{"compound": "EuCo2Al9", "space_group": "No. 191", "system": "europium vacancy (V(Eu)) diffusion, path: the easiest", "method": "r2SCAN on a learned potential's paths", "activation energy for migration [eV]": 1.88}
{"compound": "CaSnIrO6", "space_group": "P-31c", "system": "(0001) surface, ending in half a plane of Ca over 3 O, from the bulk band edges", "method": "r2SCAN", "conduction band minimum below the vacuum level [eV]": 4.29}